DFT results

Q: What does transition-state theory on rev-vdW-DF2//r2SCAN+rVV10 give for the reaction acetone → C3H6O* (in which the surface's O-Si bond parts) on amorphous SiO2 with 4.1 OH/nm² (A = 1.45 nm², P = 10 Pa) (remark: this method missed its lab check on sticking probabilities; one patch of a glass that a learned potential made; the slab has a lower form; with estimated vibrations)?
A: The Arrhenius activation energy at 250 °C, relative to the adsorbed state is 2.03 eV, the log k (base 10, k in s⁻¹) for the surface reaction from the adsorbed state at 250 °C is -8.2, the log10(k_rev/s⁻¹) at 250 °C is -6.2 and the log10 of the probability of reaction per gas-surface collision at 250 °C is -15.8.

Q: What does transition-state theory on HSE06-D3(BJ)//r2SCAN+rVV10 give for the etch step (*N)SiF3 + H2O(g) → *NH + SiF3(OH)(g) (H2O breaking the last Si-N back bond; once the site has reacted with 2 HF) on amorphous Si3N4 surface with 4.3 F/nm² and 4.3 NH/nm² (Si site with initial Si-F bond lengths of 1.57, 1.57 and 1.58 Å and Si-N of 1.68 Å, cleavage of the 1.68 Å bond, 1.16 nm² surface cell) (remark: r2SCAN+rVV10 missed its lab check on barriers; a higher saddle may lie on the way; its edge-sharing tetrahedra may be unusually reactive; one patch of a glass that a learned potential made; one site of one small amorphous model; the reference surface relaxed to a lower form; the surface is metastable, as it has a lower form)?
A: The log10(r/s⁻¹) for barrier crossing per vacant site from the gas at 1 Torr and 25 °C is -10.3, the log10(r/s⁻¹) for barrier crossing per vacant site from the gas at 1 Torr and 250 °C is -5.2, the log10(r/s⁻¹) for barrier crossing per vacant site from the gas at 1 Torr and 600 °C is -2.3, the log base 10 of the per-second reaction rate constant of the adsorbed species at 25 °C is -9.8, the log base 10 of the per-second reaction rate constant of the adsorbed species at 250 °C is -0.4 and the log base 10 of the per-second reaction rate constant of the adsorbed species at 600 °C is 4.5.